DFT results

| Crystal | Space group | Case | Method | Remark | Result |
|---|---|---|---|---|---|
| La₂IrAu₃Ga₄ | P4̄m2 | neutral Au-on-Ga antisite (site 2 of 3), 30-atom cell | DFT-r2SCAN | - | average DOS within approximately ±0.4 eV of the Fermi level 0.530 states/eV per atom |
| ordered In₀.₅Ga₀.₅S₀.₂₅Se₀.₇₅ | Pm | free-standing 2D crystal, 1 layer | DFT (LDA) | doubtful | EA 4.69 eV |
| BaZn₂AlSn | I4mm | - | PET-MAD-S 1.6 (machine-learned potential) | - | arithmetic mean of the Voigt and Reuss shear moduli 13.52 GPa; Hill-averaged Young's modulus 36.96 GPa; C11 85.25 GPa; C12 17.45 GPa; C13 32.88 GPa; C33 79.48 GPa |
| NbCrN | P4/nmm | - | DFT-PBEsol | - | average DOS within approximately ±0.4 eV of the Fermi level 0.392 states/eV per atom |
| La₂Zn₂Al₃ | P2₁/m | neutral La vacancy defect (12-fold site), 28-atom cell, from the pure elements | PET-MAD-S 1.6 (machine-learned potential) | - | E_form 3.78 eV |
| LaSbP₂(010) surface | Cm | 7.9 Å film | DFT-r2SCAN | - | mean NN distance 2.615 Å; film thickness (nucleus to nucleus) 6.631 Å |
| CaAg₃Ga₃(001) surface | P2₁/m | 8.9 Å film | PET-OMAD-S (machine-learned potential) | - | E_surf 0.92 J/m² |
| Ti2NbAl9 | C2/m | Ga substituting for Al (site 2 of 5), 1 in 27 | DFT-r2SCAN | - | a-axis length 9.393 Å; b 3.820 Å; c-axis lattice parameter 11.46 Å; ⟨dNN⟩ (dopant site, 12-fold coordination) 2.812 Å; relative change in volume per atom -0.141 % |
| monoclinic Ba₂TiO₄ | - | substitutional Sr impurity at the Ba site (6-fold site), 1 in 8 | DD-RSH-CAM | - | calculated largest gap near EF 7.289 eV; calculated highest occupied to lowest unoccupied eigenvalue gap 7.289 eV |
| Mg₅Ga₂ | C2/c | substitutional Al impurity at the Ga site, 1 in 8 | DFT-PBEsol | - | a-axis length 9.174 Å; b 13.61 Å; c-axis lattice parameter 5.972 Å; ⟨dNN⟩ (dopant site, 10-fold coordination) 2.939 Å; relative change in volume per atom 0.655 % |
| Zr6GaBi | Pm-3 | Ge substituting for Ga, 1 in 4 | DFT-PBEsol | - | substitution energy -0.31 eV |
| MgSc5Ir4 | P4/mmm | (110) surface, 8.9 Å film | DFT (LDA) | doubtful: it includes the strain energy of another functional's geometry | E_surf 1.95 J/m² |